crystal  system  theory  remark  result
Nb_4 on clean rutile TiO2(110)  most stable structure located, not reacted with the substrate  DFT-PBEsol  the same calculation in r2SCAN+rVV10 missed its lab check; rests on an intact structure that is metastable against reacting with the surface; the program warned about an electronic state; a cluster changed between flat and heaped in this method; depends on the slab's thickness  cluster binding energy per atom with respect to atoms in vacuum (> 0 if bound) 6.46 eV
Cl-terminated Si(100)-(2×1) (one Cl per dimer atom)  etch step Cl2(g) → Cl (on the site's neighbour Si) + Cl (on the site's own Si), with the surface's Si-Si parted (the first reaction of Cl2 near the Si-Si back bond of (*O)(*Si)(*SiCl)SiCl; O inserted in one of its back bonds), in-plane cell area of 1.18 nm²  HSE06-D3(BJ)//r2SCAN+rVV10 with a ωB97M-V cluster correction  not checked against measurements  initial-state adsorption energy Ead (negative for binding) -0.18 eV; reaction energy from separated reactants to product -2.47 eV
In-Zn-O in the amorphous phase (In:Zn at. ratio 1:2)  O atom (bonded to 2 In and 2 Zn; 3.00 Å from the defect) at an O vacancy (charge +2; the missing O was bonded to 1 In and 3 Zn; nearest metals Zn at 2.1 Å, Zn at 2.3 Å, In at 2.6 Å, Zn at 2.9 Å and Zn at 2.9 Å)  DFT-r2SCAN  not checked against measurements; a learned potential made the glass; without the cell's charged background, about 0.2 eV higher per unit of positive charge; with the core hole its sign may differ  initial-state contribution to the O 1s binding energy shift from the average over O atoms in the defect-free film 0.58 eV; ΔEB(O 1s, initial state) with respect to the same site in the defect-free cell 0.30 eV
clean NiSi(010) slab (Miller indices referred to the Pnma cell with b shortest)  I atom (bonded to 2 Ni of the surface) of reacted HfI4 (split into HfI2 (on Ni and Si), I (on Ni) and I (on Si)), adsorbate coverage of 0.89 per nm²  RPBE ΔSCF on r2SCAN+rVV10 geometries  its lab check passed, but had no case like this; the thin slab distorts; the surface is metastable, as it has a lower form; other products may be lower  I 3d5/2 core-level binding energy relative to EF (calibrated against one experimental peak) 618.98 eV